Calculated properties

With HSE06 ΔSCF on r2SCAN geometries, we obtain for interstitial Si complexed with a substitutional Sn dopant in diamond cubic silicon in Fd-3m, cubic (charge +2, atom: Sn with 5 Si at 2.52 to 2.84 Å, part of the defect) (remark: such values missed their lab check, which had only other elements; one k-point can split like atoms by about 0.3 eV) a Sn 3d core-level binding energy shift relative to substitutional Sn on the Si site in charge state 0 of 0.91 eV. With r2SCAN ΔSCF, we obtain for a substitutional Mg impurity at the Sn site in rutile tin dioxide in P4₂/mnm, tetragonal (charge -2, atom: Sn with 6 O at 2.01 to 2.11 Å, 3.1 Å from the defect) (remark: such values missed their lab check, which had only other elements) a Sn 3d core-level shift relative to the perfect crystal of -0.96 eV, a Sn 3d BE shift due to initial-state effects, relative to the perfect lattice of -0.96 eV and a core-hole screening component of the tin 3d XPS chemical shift vs. the defect-free crystal of 0.00 eV. With HSE06 ΔSCF on r2SCAN geometries, we obtain for a substitutional Sn impurity at the Hf site complexed with a substitutional F impurity at the O site in monoclinic hafnia (charge -1, on the O site with 3 Hf at 2.04 to 2.14 Å, atom: Sn with 6 O at 2.12 to 2.66 Å and 1 F at 2.38 Å, part of the defect) (remark: such values missed their lab check, which had only other elements) a Sn 3d core-level binding energy shift relative to substitutional Sn on the Hf site in charge state 0 of -1.99 eV. With HSE06 ΔSCF on r2SCAN geometries, we obtain for Zn on the Ga site complexed with a substitutional Sn impurity at the In site in IGZO (InGaZnO₄) in P2/m, monoclinic (Ga and Zn ordered in rows, charge 0, on the In site with 6 O at 2.17 to 2.23 Å, atom: Sn with 6 O at 2.08 to 2.13 Å, part of the defect) (remark: such values missed their lab check, which had only other elements) a Sn 3d core-level binding energy shift relative to substitutional Sn on the Ga site in charge state +1 of -0.62 eV. Calculations on a Sn atom (bonded to 6 O at 1.98 to 2.12 Å; 1.3 Å into the rutile SnO2 from the interface) in a stack of amorphous SiO2 on rutile SnO2(101) with HSE06 ΔSCF (remark: atoms' shifts narrowly missed their lab check; one small model of the interface) yield a core-level Sn 3d binding-energy shift (relative to the mean line inside the rutile SnO2) of 0.36 eV. With HSE06 ΔSCF on r2SCAN geometries, we obtain for S on O's site next to Sn on Si's site in α-quartz SiO2 in P3221 (charge 0, atom: Sn with 3 O at 1.92 to 1.94 Å and 1 S at 2.31 Å, part of the defect) (remark: such values missed their lab check, which had only other elements) a Sn 3d core-level binding energy shift relative to substitutional Sn on the Si site in charge state 0 of -0.34 eV.